Sr2Pt2In in Immm, no. 71
functional: HSE06
theoretical band gap: 0.0 eV

CaYPt4In2 in P-6m2, no. 187
functional: r²SCAN+SOC
theoretical band gap: 0.0 eV

Ti3Ga2 in R-3m, no. 166
functional: r2SCAN
theoretical band gap: 0.0 eV

CdI2-type hafnium diselenide, -2.4% strain along the [11-20] axis, no transverse cell relaxation
functional: HSE06+D3(BJ)
theoretical band gap: 0.5 eV
measured: unstrained HfSe2 (P-3m1): band gap 1.13 eV

Sc3GaO in Pm-3m, no. 221
functional: HSE06
theoretical band gap: 0.0 eV

Ru5TiSi4 in P4/mmm, no. 123
functional: HSE06
theoretical band gap: 0.0 eV

NbPt in Pmma, no. 51, strained +1.8% in shear between [010] and [001]
functional: HSE06
theoretical band gap: 0.0 eV
measured: unstrained NbPt (phase not stated): band gap 0 eV (a metal, no gap)

Ca2AuCu in P4/mmm, no. 123
functional: HSE06
theoretical band gap: 0.0 eV

Ni2In-type MnCoGe, +3% [11-20] uniaxial strain
functional: HSE06
theoretical band gap: 0.0 eV

AcScTeO6 in P312, no. 149
functional: r²SCANh
theoretical band gap: 4.6 eV

MoCo in P4/mmm, no. 123, +2% isotropic strain within the (001) plane
functional: TPSS
theoretical band gap: 0.0 eV

reidite (ZrSiO4) in I41/a, +0.8% biaxial strain in the (001) plane
functional: HSE06
theoretical band gap: 6.0 eV
measured: unstrained ZrSiO4 (amorphous): band gap 6.0 eV

TaZrWMo in P4mm, no. 99
functional: LDA
theoretical band gap: 0.0 eV

SrCaPt3Zn in R3m
functional: r2SCAN
theoretical band gap: 0.0 eV

K2Cu2SeS in C2/m
functional: r²SCAN0
theoretical band gap: 2.3 eV

CaCdZn2S4 in Amm2, no. 38, +1.5% strain along the [100] axis, no transverse cell relaxation
functional: r²SCANh
theoretical band gap: 2.7 eV